Simulation summary

crystal & space group & case & functional & remark & CBM effective mass [m_0] & measured \\
\hline
K2Na2H4SeS3 & Cm & +6.75% shear strain between [100] and [010] & DFT (PBE) & - & 0.36 & - \\
Sr2TiSnO6 & I4/m & - & DFT (PBE) & - & 0.58 & - \\
Ge2Si3 & R-3m & - & r2SCAN meta-GGA & - & 0.26 & - \\
ordered Cd$_{0.25}$Zn$_{0.75}$O & P$\bar{4}$3m, no. 215 & - & DFT (PBEsol) & doubtful: the gap is so narrow that the bands may be inverted & 0.05 & - \\
ordered Sn$_{0.5}$Si$_{0.5}$O$_2$ & P2, no. 3 & +2% axial strain in the [010] direction & mBJ & - & 0.67 & - \\
CsNiI$_3$ & P6$_3$/mmc, no. 194 & - & DFT (PBE) & - & 1.70 & - \\
MoSeTe & R3m, no. 160 & - & r2SCAN meta-GGA & - & 0.53 & - \\
wurtzite CdS & P63mc & +2.25% shear strain between [11-20] and [0001] & r2SCAN meta-GGA & - & 0.16 & unstrained CdS (hexagonal, P63mc): electron mass = 0.21 m_e \\